{"formula": "Mo4Se5Te3", "sg": "P3m1", "xc": "rVV10", "remark": "without LO-TO splitting", "highest zone-center phonon [cm⁻¹]": 321}
{"formula": "TiCu2Ni2", "sg": "I4/mmm", "xc": "MACE-MPA-0 (machine-learned potential)", "remark": "without LO-TO splitting", "highest zone-center phonon [cm⁻¹]": 237}